First-principles data

Mg2Cd2S3Te in R3m by MACE-MPA-0+D3(BJ) (machine-learned potential) -> GH 12.15 GPa, E_VRH 33.66 GPa, stiffness matrix element C11 70.35 GPa, stiffness matrix element C12 38.54 GPa, stiffness matrix element C13 35.11 GPa, stiffness matrix element C33 82.70 GPa
InAsS4 in I-4 by PET-OMat-S (machine-learned potential) -> GH 6.50 GPa, E_VRH 16.67 GPa, stiffness matrix element C11 22.94 GPa, stiffness matrix element C12 1.38 GPa, stiffness matrix element C13 12.71 GPa, stiffness matrix element C33 21.12 GPa